Calculations on Ag on Zn's site next to Mg on Zn's site in wurtzite ZnO (P63mc) (charge +1, spin 1, about C1 symmetry, nucleus: Zn with 4 O at 1.95 to 2.01 Å, 3.41 Å from the atom with the most spin) with DD-PBE0 on HSE06 geometries (remark: the isotropic part lacks core polarization) yield a ⁶⁷Zn Fermi contact parameter a of -5.94 MHz and an axial component (A∥ − A_iso)/2 of the ⁶⁷Zn hyperfine tensor of -0.65 MHz.